Computed values

1. ordered W0.5Mo0.5Pt2 [P4/mmm, no. 123], +1.6% axial strain in the [001] direction: optB88-vdW (remark: doubtful) total energy per atom referenced to zero strain 3.421 meV per atom
2. Ga5PAs3Sb [R3m, no. 160], +2.25% axial strain in the [11-20] direction: DFT (PBEsol) total energy per atom referenced to zero strain 3.217 meV per atom, axial stress under uniaxial loading (tensile positive) 2.109 GPa